GAM predicts that CaIrIn2 (001) (space group Cmcm) (8.0 Å film) (remark: doubtful: it includes the strain energy of another functional's geometry) has a specific surface energy of 0.78 J/m². r2SCAN gives neutral V_Te (site 2 of 6) in Ge3BiGaTe6 (space group Cm) (33-atom cell) a D(E) averaged from about 0.4 eV below to about 0.4 eV above EF of 0.295 states/eV per atom. PET-OMat-S (machine-learned potential) gives NbMnIrAl (space group F-43m) a lowest Γ-point phonon frequency excluding acoustic modes (imaginary reported as negative) of 192.3 cm-1. r2SCAN gives Cl_Se in Cu2CdSnS2Se2 (space group Fmm2) (1 in 8) an energy of substitution of 0.14 eV. r²SCAN+D3(BJ) gives Mo4S7Te (space group P3m1) a lattice constant a of 3.211 Å and a unit cell dimension c of 25.14 Å. r²SCAN+rVV10 predicts that neutral Pd_Fe in Fe2Pd6Au (space group Fmmm) (27-atom cell) has a D(E) averaged from about 0.4 eV below to about 0.4 eV above EF of 0.683 states/eV per atom, a spin polarization P close to the Fermi level of -47.78 % and a highest spin moment of any atom of 3.561 μB. r2SCAN gives MoRhCo2 (11-20) (space group P3m1) (8.0 Å film) a work function φ of 4.27 eV. TM predicts that Bi_Sn (site 1 of 2) in Au4Hf2ZrSn4 (space group Fmm2) (1 in 12) (remark: doubtful: it includes the strain energy of another functional's geometry) has an energy of substitution of 1.03 eV.